First-principles data

[HSE] CsGdZnTe2Se in Cmcm: calculated electronic band gap = 2.08 eV
[r²SCAN] Y2Zr24O51 in Pmm2: average atomic basin volume of yttrium from Bader analysis = 13.5 Å³, average atomic basin volume of zirconium from Bader analysis = 9.9 Å³, average atomic basin volume of oxygen from Bader analysis = 12.2 Å³
[r2SCAN+rVV10] (H₃O)(H₂)Cl·2H₂O in Cc: b-axis hole effective mass = 13 m_e, effective hole mass mh along the reciprocal axis a* = 17 m_e, m*h,∥c = 23 m_e
[r2SCAN+U+rVV10] potassium indium vanadium chloride K₃InV₂Cl₉ in P3̄m1: hole effective mass in the ab plane = 6.0 m_e, m*h,∥c = 3.4 m_e
[r²SCAN] MnFeCoSi in F-43m: 3d-projected electron count per Mn site in the occupied bands = 6.0, normalized first moment of the occupied Mn 3d projected density of states about EF = -2.16 eV, 3d-projected electron count per Fe site in the occupied bands = 6.8, normalized first moment of the occupied Fe 3d projected density of states about EF = -2.73 eV, 3d-projected electron count per Co site in the occupied bands = 7.9, normalized first moment of the occupied Co 3d projected density of states about EF = -2.60 eV
[r²SCAN] scandium carbide Sc₇C₅ in C2/m: 3d-projected electron count per Sc site in the occupied bands = 1.7, 2p-projected electron count per C site in the occupied bands = 3.5, normalized first moment of the occupied C 2p projected density of states about EF = -2.36 eV
[r2SCAN shifted to the HSE06 gap] Ti₃W(PO₄)₆ in R3: no(589 nm) = 1.93, refractive index at 589 nm for light polarized along c = 1.91
[r²SCAN] calcium palladium silicide CaPd₅Si in P4/mmm: unscreened plasma energy of the conduction electrons = 4.09 eV, minimum Drude plasma frequency over polarization directions = 4.00 eV, position of the lowest plasmon resonance = 8.55 eV, interband transition threshold = 0.31 eV, solar absorptance at zero transmittance = 46 %, T_vis of a 10 nm film = 24 %
[r²SCAN] intermetallic La₆MgSn in P4/mmm: shear modulus μ = 18.1 GPa, E-modulus = 46.2 GPa, Poisson coefficient = 0.28, mass density = 6.14 g/cm³, bulk modulus −V(∂P/∂V) = 34.4 GPa, universal anisotropy index A^U = 0.32
[HSE] bismuth scandium selenide BiScSe₃ in R3m: calculated minimum direct band gap = 1.62 eV, calculated Eg (with SOC) = 0.65 eV, calculated direct band gap with SOC = 0.65 eV
[r²SCAN] manganese germanide Mn₁₉Ge₁₂ in C2: E_f = -0.12 eV atom⁻¹
[r²SCAN] intermetallic Mg₂PtAg in Pmmm: colour parameter L* = 87, CIELAB a* = 3, CIELAB b* (+ yellow, − blue) = 4, metric chroma C*ab = 5